strontium gadolinium oxide (SrGd₂O₄) (Pnma)
functional: r2SCAN, Reuss's bound at 300 K
bulk modulus (Reuss bound) at 300 K calculated with r²SCAN: 102.2 GPa